DFT results

Q: What does B2GP-PLYP-D3(BJ)//ωB97X-D3(BJ) give for the gas-phase dissociative electron attachment e⁻ + SiEtCl → SiCl⁻ + C2H5 (remark: not checked against measurements)?
A: The thermochemical reaction threshold ΔE(0 K) is 1.72 eV.

Q: What does PBE0-D3(BJ)//ωB97X-D3(BJ) give for the gas-phase ion-pair formation e⁻ + Rh(CO)(PMe3) → Rh(PMe3)⁻ + CO⁺ + e⁻ (remark: not checked against measurements)?
A: The thermochemical reaction threshold ΔE(0 K) is 15.66 eV.